compound	space group	system	functional	result
rutile VO2	P42/mnm	(001) surface, 4.2 Å film	DFT (LDA)	electronic density of states near the Fermi level (within about 0.2 eV) 0.396 states/eV per atom; spin polarization P close to the Fermi level 81.38 %; largest local spin magnetic moment μ_spin 0.653 Bohr magnetons
NiAs-type NiTe	P6_3/mmc	(10-10) facet, 10.3 Å film	DFT-PBEsol	electronic density of states near the Fermi level (within about 0.2 eV) 0.604 states/eV per atom